Task: estimate the TM result for Rh2TiGe2 (I4/mmm) (+3% equibiaxial strain in (001), other strain components zero).
Answer: electronic density of states near the Fermi level (within about 0.2 eV) 0.679 states/eV per atom

Task: estimate the revTPSS result for Ni2Y2Te (P-6m2) (+2% equibiaxial strain in (0001), other strain components zero).
Answer: electronic density of states near the Fermi level (within about 0.2 eV) 1.177 states/eV per atom

Task: estimate the MS2 result for PdAuY2 (Fm-3m) (keeping the Y2RhPd lattice).
Answer: electronic density of states near the Fermi level (within about 0.2 eV) 0.655 states/eV per atom and mean carrier speed at the Fermi energy 5.755 10⁵ m/s

Q: What does optB86b-vdW give for NiSc2La (P4/mmm)?
A: The electronic density of states near the Fermi level (within about 0.2 eV) is 1.190 states/eV per atom and the mean carrier speed at the Fermi energy is 2.979 10⁵ m/s.

Q: What does HSE give for HfTaB4 (Pmmm)?
A: The electronic density of states near the Fermi level (within about 0.2 eV) is 0.183 states/eV per atom, the Hill shear modulus is 240.9 GPa, the Young's modulus E in the Hill approximation is 566.4 GPa, the Poisson's ratio ν_H in the Hill approximation is 0.176, the polycrystalline P-wave velocity is 7.199 km/s and the transverse elastic wave velocity in the polycrystal is 4.515 km/s.

Task: estimate the GGA-PBEsol result for GaMnIr2 (P4/mmm) (keeping the Ir2ZnGa lattice).
Answer: electronic density of states near the Fermi level (within about 0.2 eV) 0.665 states/eV per atom, mean carrier speed at the Fermi energy 2.784 10⁵ m/s, electron spin polarization in an energy window around E_F 87.52 % and maximum atom-resolved spin moment 3.480 Bohr magnetons

Q: What does GGA-PBEsol give for VZr2C2N (P-3m1)?
A: The electronic density of states near the Fermi level (within about 0.2 eV) is 0.230 states/eV per atom, the Hill shear modulus is 190.5 GPa, the Young's modulus E in the Hill approximation is 461.9 GPa, the c11 is 507.9 GPa, the c12 is 142.7 GPa and the c13 is 150.8 GPa.

Q: What does TM give for PtIrBa2O6 (Fm-3m) (remark: not the ground state)?
A: The electronic density of states near the Fermi level (within about 0.2 eV) is 0.648 states/eV per atom, the electron spin polarization in an energy window around E_F is -64.20 % and the maximum atom-resolved spin moment is 1.307 Bohr magnetons.

Q: What does GGA-PBEsol give for GaIn2Hf (I-4m2) (keeping the HfIn2Al lattice)?
A: The electronic density of states near the Fermi level (within about 0.2 eV) is 0.329 states/eV per atom and the mean carrier speed at the Fermi energy is 6.918 10⁵ m/s.

Q: What does TPSS give for Sc6O (P-31m)?
A: The electronic density of states near the Fermi level (within about 0.2 eV) is 1.483 states/eV per atom.

Task: estimate the HSE result for Ni5Mo (Cmmm) (at 4 gigapascals).
Answer: electronic density of states near the Fermi level (within about 0.2 eV) 0.447 states/eV per atom

Q: What does WC give for kotulskite (PdTe) (P63/mmc) (+1% biaxial strain in the (0001) plane)?
A: The electronic density of states near the Fermi level (within about 0.2 eV) is 0.529 states/eV per atom and the mean carrier speed at the Fermi energy is 5.724 10⁵ m/s.

Q: What does SCAN give for CaZr2Pt3 (P4/mmm)?
A: The electronic density of states near the Fermi level (within about 0.2 eV) is 0.607 states/eV per atom.

Task: estimate the HSE12s result for SnInNb (Cmcm) (keeping the ZrInSn lattice).
Answer: electronic density of states near the Fermi level (within about 0.2 eV) 0.282 states/eV per atom

Q: What does mBEEF give for AlNiCo2 (P4/mmm) (-3% uniaxial deformation along [110], cell otherwise fixed)?
A: The electronic density of states near the Fermi level (within about 0.2 eV) is 0.486 states/eV per atom, the mean carrier speed at the Fermi energy is 3.080 10⁵ m/s, the electron spin polarization in an energy window around E_F is -55.67 %, the maximum atom-resolved spin moment is 1.578 Bohr magnetons, the energy difference ΔE with respect to the unstrained lattice is 14.02 meV atom⁻¹ and the σ_uniaxial (tensile > 0) is -13.87 GPa.

Task: estimate the optB86b-vdW result for B2 RuTi (Pm-3m).
Answer: electronic density of states near the Fermi level (within about 0.2 eV) 0.261 states/eV per atom and mean carrier speed at the Fermi energy 7.164 10⁵ m/s

Task: estimate the GGA-PBEsol result for ZrNbMoCu (F-43m).
Answer: electronic density of states near the Fermi level (within about 0.2 eV) 0.867 states/eV per atom, mean carrier speed at the Fermi energy 3.806 10⁵ m/s, Hill shear modulus 48.94 GPa, Young's modulus E in the Hill approximation 134.2 GPa, c11 219.7 GPa and c12 151.1 GPa

Task: estimate the rev-vdW-DF2 result for HfZr2 (P6/mmm) (-1.5% biaxial strain in the (0001) plane, other dimensions held).
Answer: electronic density of states near the Fermi level (within about 0.2 eV) 0.729 states/eV per atom, mean carrier speed at the Fermi energy 4.099 10⁵ m/s, energy difference ΔE with respect to the unstrained lattice 8.296 meV atom⁻¹ and mean in-plane stress σ_∥ (positive = tensile) -4.165 GPa

Task: estimate the HSE result for CaSc2Te3 (P-3m1) (on the lattice of CaY2Te3).
Answer: electronic density of states near the Fermi level (within about 0.2 eV) 0.365 states/eV per atom

Q: What does GGA-PBEsol give for CoPdAg2In (P3m1) (+2.4% biaxial strain in the (0001) plane, other dimensions held)?
A: The electronic density of states near the Fermi level (within about 0.2 eV) is 1.081 states/eV per atom, the electron spin polarization in an energy window around E_F is -64.87 %, the maximum atom-resolved spin moment is 1.900 Bohr magnetons, the energy difference ΔE with respect to the unstrained lattice is 15.16 meV atom⁻¹ and the mean in-plane stress σ_∥ (positive = tensile) is 5.433 GPa.

Q: What does DFT-LDA give for Ag2CuSiTe4 (I-42m)?
A: The electronic density of states near the Fermi level (within about 0.2 eV) is 0.506 states/eV per atom.

Q: What does r²SCAN+SOC give for InTaTiC (P-6m2)?
A: The electronic density of states near the Fermi level (within about 0.2 eV) is 0.329 states/eV per atom.

Q: What does HISS give for Sn3Si4C3 (R3m)?
A: The electronic density of states near the Fermi level (within about 0.2 eV) is 0.102 states/eV per atom.

Q: What does revTPSS give for RhV (P4/mmm)?
A: The electronic density of states near the Fermi level (within about 0.2 eV) is 1.051 states/eV per atom and the mean carrier speed at the Fermi energy is 4.517 10⁵ m/s.

Task: estimate the r²SCAN+rVV10 result for CoFeMn2Y2Ge4 (C222).
Answer: electronic density of states near the Fermi level (within about 0.2 eV) 0.485 states/eV per atom, electron spin polarization in an energy window around E_F -17.60 % and maximum atom-resolved spin moment 3.525 Bohr magnetons

Task: estimate the r²SCAN result for Ti3Pt2Si (P4/mmm).
Answer: electronic density of states near the Fermi level (within about 0.2 eV) 0.846 states/eV per atom

Q: What does HSE03+SOC give for damiaoite (In2Pt) (+2.25% uniaxial deformation along [110])?
A: The electronic density of states near the Fermi level (within about 0.2 eV) is 0.351 states/eV per atom, the mean carrier speed at the Fermi energy is 12.01 10⁵ m/s, the energy difference ΔE with respect to the unstrained lattice is 3.740 meV atom⁻¹ and the σ_uniaxial (tensile > 0) is 2.246 GPa.

Task: estimate the rVV10 result for SnTiTe4 (P3m1) (keeping the ZrSnTe4 lattice).
Answer: electronic density of states near the Fermi level (within about 0.2 eV) 0.678 states/eV per atom

Task: estimate the GGA-PBEsol result for Sr2TiAlO6 (Fm-3m).
Answer: electronic density of states near the Fermi level (within about 0.2 eV) 0.444 states/eV per atom, Hill shear modulus 104.4 GPa, Young's modulus E in the Hill approximation 260.9 GPa, c11 307.9 GPa, c12 105.8 GPa and c44 106.7 GPa

Task: estimate the r²SCAN result for CaAuZn2Si (I4mm) (-3.6% uniaxial strain along [100], other dimensions held).
Answer: electronic density of states near the Fermi level (within about 0.2 eV) 0.300 states/eV per atom, energy difference ΔE with respect to the unstrained lattice 11.88 meV atom⁻¹ and σ_uniaxial (tensile > 0) -5.576 GPa

Q: What does HSEsol give for InCu2Ba2 (Immm)?
A: The electronic density of states near the Fermi level (within about 0.2 eV) is 0.582 states/eV per atom.

Q: What does SG4 give for SnSi3 (Cmcm) (-2% biaxial strain in the (001) plane)?
A: The electronic density of states near the Fermi level (within about 0.2 eV) is 0.187 states/eV per atom, the energy difference ΔE with respect to the unstrained lattice is 8.646 meV atom⁻¹ and the mean in-plane stress σ_∥ (positive = tensile) is -2.941 GPa.